First-principles data

K3SbO4 (space group P-1, triclinic), (-111) surface plane by r2SCAN+rVV10 -> surface energy 0.55 J/m2
IrW (space group P2/m, monoclinic), (001) surface plane by DFT-PBEsol -> surface energy 1.87 J/m2
AgScC2O6 (space group R-3, rhombohedral), (0001) surface plane by r2SCAN+rVV10 -> surface energy 0.50 J/m2
chalcopyrite Ga2AsP, (211) surface plane by DFT (r2SCAN) -> surface energy 0.94 J/m2
MoWO6 (space group R3m, rhombohedral), (11-23) surface plane by DFT (r2SCAN) -> surface energy 0.67 J/m2
W4TiC5 (space group P-6m2, hexagonal), (0001) surface plane by DFT (r2SCAN) -> surface energy 4.25 J/m2
hcp cobalt metal (space group P6_3/mmc, hexagonal), (20-21) surface plane by DFT (r2SCAN) -> surface energy 2.53 J/m2; vs lab value: Co (β (HCP), P63/mmc): mean surface energy 2.1 J/m²
InMg2LiTe4 (space group I-42m, tetragonal), (110) surface plane by r2SCAN+rVV10 -> surface energy 0.45 J/m2